- Sc5Nb2O12 in C2/m: DFT (r2SCAN) mean distance from the Sc site to its first shell of neighbours 2.215 Å